First-principles data

An O atom (bonded to 2 In and 1 Ga; 2.69 Å from the defect) at an O vacancy holding one H (charge -1; as H on metal; the missing O was bonded to 3 In and 1 Zn; nearest metals In at 1.7 Å, Zn at 2.0 Å, In at 2.5 Å, In at 2.7 Å and In at 2.8 Å) in reduced-density amorphous InGaZnO₄ (ρ = 5.53 g cm⁻³) was studied in HSE06 on r²SCAN geometries (remark: such values missed their lab check; a learned potential made the glass; it may ionize in a larger cell; metals trap two of the electrons, and in HSE06 such forms are almost never as stable as charge +1), where its C_Q(¹⁷O) equals 5.06 MHz.